First-principles data

Compound; System; Functional; Remark; Energy relative to the polar Pca21 phase [meV per formula unit]
tetragonal (P42/nmc) HfO2 with Sn on 3.12% of the cation sites and uncompensated vacancies on 1.56% of the O sites; stress-free, one quasi-random Hf31SnO63 cell; LDA; the same calculation in r2SCAN+rVV10 missed its lab check; 53.2
tetragonal (P42/nmc) ZrO2 with Y on 6.25% of the cation sites and F on 3.12% of the anion sites; stress-free, one quasi-random Zr30Y2O62F2 cell; r2SCAN; the same calculation in r2SCAN+rVV10 missed its lab check; 29.8
P42/nmc-phase HfO2 with 12.5% Gd and 6.25% Ge cation substitution, compensated by vacancies on 3.12% of the O sites; stress-free, one quasi-random Hf26Gd4Ge2O62 cell; PBEsol; "the same calculation in r2SCAN+rVV10 missed its lab check; the tetragonal cell is distorted, and is tetragonal only on average"; -38.7
N-doped m-ZrO2 (P21/c), 6.25% of anion sites substituted, with 3.12% compensating O vacancies; stress-free, Zr32O58N4 cell; HSE06 on r2SCAN+rVV10 geometries; "not checked against measurements; the polar phase is strongly distorted; a more distorted form of the stress-free polar phase is lower"; -86.6
monoclinic P21/c phase of Hf0.5Zr0.5O2 with 6.25 cat.% Sc, a compensating O-vacancy site fraction of 1.56% and an uncompensated one of 1.56%; stress-free, one quasi-random Hf15Zr15Sc2O62 cell; LDA; not checked against measurements; -37.6
O-deficient, Mn-doped monoclinic HfO2 (P21/c), 6.25% of cation sites holding Mn and 3.12% of O sites empty for charge neutrality; stress-free, one quasi-random Hf30Mn2O62 cell; r2SCAN; not checked against measurements; -57.0
antipolar Pbca-HfO2 with 18.8% of the host cations replaced by erbium and 4.69% of the oxygen sites left vacant to compensate; stress-free, one quasi-random Hf26Er6O61 cell; r2SCAN+rVV10; "not checked against measurements; the polar phase is strongly distorted; a more distorted form of the stress-free antipolar phase is lower"; -0.3
non-polar orthorhombic (Pbcn) HfO2 with Al on 12.5% of the cation sites and Ta on 12.5% of the cation sites; stress-free, one quasi-random Hf24Al4Ta4O64 cell; LDA; not checked against measurements; 39.2
titanium-doped ZrO2, monoclinic P21/c polymorph, 3.12% cation-site doping; stress-free, one quasi-random Zr31TiO64 cell; PBEsol; not checked against measurements; -54.2
tetragonal (P42/nmc) ZrO2 with Gd on 6.25% of the cation sites, Ti on 3.12% of the cation sites and compensating vacancies on 1.56% of the O sites; stress-free, one quasi-random Zr29Gd2TiO63 cell; HSE06 on r2SCAN+rVV10 geometries; the same calculation in r2SCAN+rVV10 missed its lab check; -9.6
antipolar orthorhombic (Pbca) Hf0.5Zr0.5O2 with Gd on 6.25% of the cation sites, Ce on 3.12% of the cation sites and compensating vacancies on 1.56% of the O sites; stress-free, one quasi-random Zr15Hf14Gd2CeO63 cell; HSE06 on r2SCAN+rVV10 geometries; not checked against measurements; -1.7
non-polar orthorhombic (Pbcn) HfO2 with Sc on 6.25% of the cation sites, compensating vacancies on 1.56% of the O sites and uncompensated vacancies on 1.56% of the O sites; stress-free, one quasi-random Hf30Sc2O62 cell; PBEsol; not checked against measurements; 86.5